the reaction ZnBr* → Zn* + Br* on Mo(110) by optB88-vdW//rev-vdW-DF2 (remark: the same calculation in rev-vdW-DF2 missed its lab check) -> activation barrier from the adsorbed reactant 0.05 eV
Sc at a (101̄1)[12̄10] STGB in hcp Ru, substituting for Ru, 1.52 solute atoms per nm² by r2SCAN + Landauer transport (remark: this method missed its lab check on pure metals' clean boundaries; may not be converged) -> specific resistance added to the clean boundary's 0.153 fΩ m², specific resistance 0.437 fΩ m², mean electron reflection probability 41.5 %, Landauer conductance per area 0.9500 ×10¹⁵ S/m²
Si-H bond cleavage in Si(GeH₃)F₂-H (SiGe cluster model) by aqueous HF₂⁻, 3 further explicit waters, etchant at 1 mol/L, associative path by ωB97M-V/C-PCM//B3LYP-D4 (remark: this method missed its lab check) -> Gibbs energy of the reactant complex relative to the separated reactants (25 °C) 26.0 kJ/mol, Gibbs energy of the first intermediate relative to the separated reactants (adduct, 25 °C) -0.8 kJ/mol, Gibbs energy of the second transition state relative to the separated reactants (Si-F forms and H transfer, 25 °C) 25.3 kJ/mol, Gibbs energy of the second intermediate relative to the separated reactants (adduct, 25 °C) 24.9 kJ/mol, Gibbs energy of the third transition state relative to the separated reactants (Si-H breaks and H transfer, 25 °C) 28.1 kJ/mol, Gibbs energy of the product complex relative to the separated reactants (25 °C) -116.1 kJ/mol
the gas-phase dissociative electron attachment e⁻ + CoOI2 → CoOI + I⁻ by B2GP-PLYP-D3(BJ)//ωB97X-D3(BJ) (remark: not checked against measurements; a ground state's spin is unsure) -> thermochemical threshold energy at 0 K -2.23 eV